First-principles data

Q: What does SOGGA give for ceria (ceric oxide) (uniaxially strained by +1.5% along [001])?
A: The energy relative to the unstrained cell is 2.584 meV/atom and the uniaxial stress, positive in tension is 4.574 GPa.

Task: estimate the r2SCAN result for AgAsO3 (space group C2/m).
Answer: energy of formation -0.98 eV per atom

Q: What does LAK give for ThK2I6 (space group P-31m) (remark: doubtful: it includes the strain energy of another functional's geometry)?
A: The energy of formation is -1.74 eV per atom.

Q: What does HSE06 give for Hg2Mg2SSe3 (space group P3m1) (-2% biaxial strain parallel to (10-10))?
A: The lattice constant c is 13.50 Å, the density is 5.631 g/cm³, the mean distance to the nearest neighbour is 2.549 Å, the shortest distance from S to its first shell of neighbours is 2.440 Å, the longest distance from S to its first shell of neighbours is 2.578 Å and the strain normal to the (10-10) plane is 2.117 %.

Q: What does SG4 give for V2NbC2 (space group R-3m)?
A: The density of states within about 0.2 eV of the Fermi level is 0.523 states/eV per atom.

Q: What does HSE06 give for Sn2BO3Br (space group P321)?
A: The calculated smallest direct gap is 3.557 eV.

Task: estimate the PET-OMat-S (machine-learned potential) result for BaLa2O4 (space group Fd-3m).
Answer: bulk modulus 85 GPa

Task: estimate the HSE06 result for Ag7Cu (space group Fmmm).
Answer: calculated band gap 0.00 eV